Computed values

HSE06 ΔSCF on r2SCAN+rVV10 geometries predicts that a surface O atom (bonded to Si, and to W of the adsorbate; 0.1 Å above the adsorbate-free surface's top heavy atom) beside the adsorbed product of the step O-WF5* + AlMe3 → O-WMeF4* + AlMe2F (earlier: WF6 binds at O-H and loses F as HF) on hydroxylated α-cristobalite SiO2(101) (single silanols, 4.9 OH/nm²) (θ = 0.61 nm⁻²) (remark: its lab check passed, but had no case like this; the product may have lower forms) has an O 1s core ionization energy (relative to the vacuum level of the surface with no adsorbate, calibrated using one experimental peak) of 538.50 eV and an O 1s BE shift from the substrate signal of 0.55 eV.
HSE06 on r2SCAN geometries predicts that an O atom (neighbours Ga at 1.90 Å (which has 5 O), Ga at 1.94 Å (5 O), Ga at 2.07 Å (5 O), In at 2.17 Å (5 O); 2.34 Å from the defect) at an O vacancy with one H 2.9 Å away (charge 0; as H on metal; the missing O was bonded to 3 In and 1 Ga; the metals nearest to the vacant site are In at 1.8 Å, In at 2.2 Å, Ga at 2.2 Å, In at 3.4 Å and In at 3.6 Å) in amorphous form of InGaZnO4 (remark: not checked against measurements; a learned potential made the glass; it may ionize in a larger cell; this form is never the stable one in HSE06) has an A_iso(¹⁷O) of -68.5 MHz, a ¹⁷O hyperfine principal value (smallest in magnitude) of -59.2 MHz, an intermediate-magnitude ¹⁷O A-tensor principal component of -59.5 MHz and a principal ¹⁷O hyperfine coupling constant of largest magnitude of -86.7 MHz.